Simulation summary

According to r2SCAN+rVV10, CsLaGeI6 [P312] has an ab-plane hole mass of 5.2 m₀ and an effective hole mass along the crystallographic c axis of 6.0 m₀. According to r²SCAN, Cs2RbCmF6 [Fm-3m] has an electron band mass of 0.48 m₀. According to r²SCAN, BeMnGa4Se8 [P-4] has an electron band mass of 0.42 m₀. At the r2SCAN+rVV10 level, BaPdSb [P-6m2] shows an elastic stiffness constant C11 of 105 GPa, an elastic stiffness constant C12 of 71.0 GPa, an elastic stiffness constant C13 of 32.0 GPa, an elastic stiffness constant C33 of 72.9 GPa and an elastic stiffness constant C44 of 23.7 GPa.